ZrGe$_{3}$O$_{8}$ (space group Cmmm)
functional: r2SCAN+rVV10
theoretical VBM–CBM gap: 2.7 eV

GaSe, sheet, +0.5% uniaxial strain along a shortest lattice vector
functional: HSE06@PBE
theoretical VBM–CBM gap: 2.5 eV